Calculated properties

At the r²SCAN+U level, monoclinic SrCaMnRuO6 (P21) shows a crystallographic density D_x of 5.44 g/cc.